DFT results

* Sr2BiCl [R-3m]: AM05 ΔHf -1.6 eV atom⁻¹
* rhombohedral Cd3 Hg2 Se1 Te4 [R3m], -1.6% biaxial strain in the (10-10) plane: GGA-PBEsol lowest zone-center optical phonon frequency (negative if imaginary) 15.55 cm⁻¹